Calculated properties

gaseous NbCl4(SMe), name: tetrachloro(methanethiolato)niobium by binary-encounter-Bethe (BEB) theory on G0W0 levels//ωB97X-D3(BJ) (remark: not checked against measurements) => total ionization cross section at an incident electron energy of 10 eV 0.00766 Å², total ionization cross section at an incident electron energy of 12 eV 0.737 Å², total ionization cross section at an incident electron energy of 15 eV 4.04 Å², total ionization cross section at an incident electron energy of 20 eV 10.4 Å², total ionization cross section at an incident electron energy of 30 eV 18.5 Å², total ionization cross section at an incident electron energy of 50 eV 24.5 Å²